Calculated properties

At the r2SCAN on HSE06 geometries level, Li on Al's site next to Ti on Al's site in wurtzite AlN [P63mc] (charge -2, spin 1/2, about Cs symmetry, nucleus: N with 3 Al at 1.85 to 1.89 Å and 1 Ti at 2.03 Å, 2.03 Å from the atom with the most spin, mean of 2 alike) (remark: in a test radical the isotropic part was over 25% off the all-electron value) shows a ¹⁴N Fermi contact hyperfine constant of -1.00 MHz and a ¹⁴N dipolar HFCC A_dip (A∥ = A_iso + 2A_dip) of 1.05 MHz.